Simulation summary

Calculations on Na3BaH5 (space group Cmcm) with r2SCAN meta-GGA yield a density of 2.44 g/cm³, a signed distance to the hull of all other phases (positive above) of 47 meV per atom and an atomisation energy per atom of 2.24 eV/atom.
Calculations on Cs₂Zn₃O₄ (space group C2/c, #15) with r²SCAN+rVV10 yield a density of 5.93 g/cm³, a signed distance to the hull of all other phases (positive above) of -13 meV per atom and an atomisation energy per atom of 3.58 eV/atom.
Calculations on TlCuBeSe₂ (space group Cmme, #67) with r2SCAN meta-GGA yield a density of 6.96 g/cm³, a signed distance to the hull of all other phases (positive above) of 38 meV per atom and an atomisation energy per atom of 3.50 eV/atom.
With r2SCAN meta-GGA, we obtain for MoAlGe (space group Fdd2) a density of 7.25 g/cm³, a signed distance to the hull of all other phases (positive above) of 9 meV per atom, an atomisation energy per atom of 4.62 eV/atom and an electronic DOS g(EF) of 0.58 per eV per atom.